DFT results

[DFT-PBEsol] tetragonal WSi2, point defect O_i^{0}, 27-atom cell: electronic DOS in a window of about ±0.4 eV centered on the Fermi energy = 0.196 states/eV per atom
[DFT-PBE] MoGeC2 (No. 156): electronic DOS in a window of about ±0.2 eV centered on the Fermi energy = 0.425 states/eV per atom
[DFT (r2SCAN)] Sb (No. 229): electronic DOS in a window of about ±0.4 eV centered on the Fermi energy = 0.630 states/eV per atom
[DFT (r2SCAN)] W2MoTe4Se2, sheet: mean nearest-neighbour distance = 2.640 angstrom, thickness excluding van der Waals radii = 3.623 angstrom, unit-cell parameter a = 3.477 angstrom, b-axis length = 18.06 angstrom, mean bond length at the Te site for 3-fold coordination = 2.722 angstrom